HSE06@PBE gives ordered Ge0.5Si0.5O2 (space group C2) (at 3 GPa) a computed bandgap of 6.20 eV.